DFT results

| formula | space group | case | method | remark | result | experiment |
|---|---|---|---|---|---|---|
| MgCdZn2S4 | P3m1 | - | mBJ | - | theoretical minimum vertical band gap 3.191 eV | - |
| LiBiO2 | P4mm | - | HSE06@PBE | doubtful: the step to a band edge, which was taken from another method's bands, may not hold here | theoretical minimum vertical band gap 2.022 eV | - |
| LaAlSi2O7 | C2 | - | MACE-MPA-0+D3(BJ) (machine-learned potential) | - | E_f -3.23 eV per atom | - |
| ScZrVMn | Pmmm | - | SevenNet-l3i5 (machine-learned potential) | not the ground state | isotropic shear modulus μ (Hill approximation) 23.62 GPa; aggregate Young's modulus Y (VRH) 66.02 GPa; VRH Poisson's ratio 0.398; vL (polycrystal) 4.919 km s⁻¹; polycrystalline shear wave velocity 2.029 km s⁻¹; Debye temperature from elastic wave velocities 263.2 K | - |
| rock-salt lanthanum phosphide | - | -1.2% isotropic strain within the (001) plane | DFT (PBE) | - | crystallographic density Dx 5.190 g/cm^3; mean nearest-neighbour distance 2.990 Å; smallest first-neighbour distance of phosphorus 2.990 Å; largest P–ligand distance in the first coordination shell 3.039 Å; out-of-plane strain ε⊥ for the (001) orientation 0.413 % | unstrained LaP (Fm-3m): density 5.22 g/cm³ |
| Ca3ZnO4 | Pm-3m | - | SevenNet-l3i5 (machine-learned potential) | without LO-TO splitting | ω_max(Γ) 404 cm-1 | - |
| Sb2SeTe2 | - | ultrathin sheet, both in-plane lattice constants changed by +1% | HSE06@PBE | doubtful | theoretical minimum vertical band gap 1.289 eV | - |
| AlP5N6 | P-6m2 | - | DFT-LDA | - | average volume per atom 12.5 Å³ per atom | - |
| MoCoNiSi6 | Imm2 | - | DFT (PBEsol) | - | average volume per atom 13.7 Å³ per atom | - |
| hexagonal NaW3O9 | P6/mmm | - | PET-OMat-S (machine-learned potential) | - | average volume per atom 14.5 Å³ per atom | - |
| wurtzite ZnO | P63mc | -2.4% biaxial strain in the (0001) plane, other dimensions held | HSE06@PBE | - | theoretical bandgap energy 2.67 eV | unstrained ZnO (P63mc): band gap 3.2 eV (300 K) |
| PdAuSn8 | C222 | - | DFT (PBE) | doubtful | electronic DOS in a window of about ±0.2 eV centered on the Fermi energy 0.440 states/eV per atom | - |